Computed values

[r2SCAN+rVV10//rev-vdW-DF2] reaction Ru(MeCp)2* → Ru(MeCp)* + (MeCp)* on Ru(0001) precovered with 7.5 NH per nm², cell cross-section 1.59 nm^2 (remark: the same calculation in rev-vdW-DF2 missed its lab check on clean surfaces' barriers; the layer has a lower arrangement that the search missed; DFT didn't follow the whole path): activation barrier relative to the adsorbed reactant = 1.90 eV, ETS − E(gas-phase reactant) = 0.71 eV
[optB88-vdW//rev-vdW-DF2] the reaction N2O* → NO* + N* on Mo(110) precovered with 2.3 (Cp) per nm², 1.75 nm² cell (remark: the same calculation in rev-vdW-DF2 missed its lab check on clean surfaces' barriers; an adsorbed state may be short-lived; it may split as it lands): activation barrier relative to the adsorbed reactant = 0.44 eV